A surface Ge atom (bonded to 3 Ge, and to Si of the adsorbate; 0.4 Å below the adsorbate-free surface's top heavy atom) beside the adsorbed product of the step SiH2(NEt2)2 → SiH2(NEt2)* + NEt2* on bare Ge(100) p(2×2) surface with tilted dimers (coverage 0.78 per nm²) was studied in HSE06 ΔSCF on r2SCAN+rVV10 geometries (remark: its lab check passed, but had no case like this; a 3p hole stands in for the 3d one; the product may have lower forms), where its binding energy Eb of the germanium 3d5/2 level with respect to the vacuum level of the surface without adsorbates (calibrated to one measured line) equals 33.56 eV and its Ge 3d5/2 binding energy shift relative to the substrate peak equals -0.26 eV.